DFT results

| Compound | Symmetry | Case | Method | Remark | Effective mass of electrons [mₑ] |
|---|---|---|---|---|---|
| lanthanum lutetium oxide La3LuO6 | R-3 | - | WC | - | 0.55 |
| silver lead tin selenide Ag2PbSnSe4 | I-4 | [110], [001] shear strain component = +2.25% | PBE+D3(BJ) | doubtful | 0.43 |
| ZrGeSiO6 | P2 | - | DFT-r2SCAN | - | 0.69 |
| barium zirconium lead oxide Ba2ZrPbO6 | I4/m | - | LDA (VWN) | - | 0.37 |